Computed values

| compound | system | method | remark | 0 K thermochemical limit for the reaction [eV] |
|---|---|---|---|---|
| loss of I⁻ from WI$_2$ on gas-phase electron attachment to leave neutral WI | - | CCSD(T)//ωB97X-D3(BJ) | not checked against measurements | 0.20 |
| gas-phase dissociative electron attachment e⁻ + C6F12O → i-C3F7⁻ + CF3CF2CO | parent molecule: perfluoro(2-methyl-3-pentanone) | ωB97M-V//ωB97X-D3(BJ) | not checked against measurements | 0.67 |
| gas-phase dissociative ionization e⁻ + GaMe2(PH3) → GaMe(PH3)⁺ + CH3 + 2 e⁻ | - | ωB97M-V//ωB97X-D3(BJ) | not checked against measurements | 8.49 |
| gas-phase dissociative ionization e⁻ + SnH3Ph → SnH2Ph + H⁺ + 2 e⁻ | - | CCSD(T)//ωB97X-D3(BJ) | not checked against measurements | 16.79 |
| gas-phase ion-pair formation e⁻ + IrCp(CO)(N2) → IrCp(CO)⁻ + N2⁺ + e⁻ | - | B2GP-PLYP-D3(BJ)//ωB97X-D3(BJ) | not checked against measurements | 15.40 |
| gas-phase dissociative electron attachment e⁻ + Se(OH)(OMe) → Se(OMe)⁻ + OH | - | PBE0-D3(BJ)//ωB97X-D3(BJ) | not checked against measurements | 1.03 |
| gas-phase ion-pair formation e⁻ + PH2(OSiMe3) → PH2⁻ + OSiMe3⁺ (rearranged) + e⁻ | - | PBE0-D3(BJ)//ωB97X-D3(BJ) | not checked against measurements | 8.69 |
| ionizing electron–LaI$_2$(OH) collision producing LaI$_2$ + OH⁺ + 2e in the gas phase | - | B2GP-PLYP-D3(BJ)//ωB97X-D3(BJ) | not checked against measurements | 18.27 |
| gas-phase dissociative ionization e⁻ + SiEt(OMe)3 → Si(OMe)3 + C2H5⁺ + 2 e⁻ | - | PBE0-D3(BJ)//ωB97X-D3(BJ) | not checked against measurements | 11.94 |
| F⁺ fragment ion production via e⁻ + CF$_3$NO → CF$_2$NO + F⁺ + 2e⁻ in the gas phase | parent molecule: trifluoronitrosomethane | PBE0-D3(BJ)//ωB97X-D3(BJ) | - | 21.39 |
| the gas-phase dissociative electron attachment e⁻ + RuCpH(CO)2 → RuCpH(CO)⁻ + CO | - | r2SCAN-D4//ωB97X-D3(BJ) | not checked against measurements | 1.17 |
| ionizing electron–Ni(CO)$_2$(NH$_3$) collision producing Ni(CO)(NH$_3$) + CO⁺ + 2e in the gas phase | - | CCSD(T)//ωB97X-D3(BJ) | not checked against measurements | 15.11 |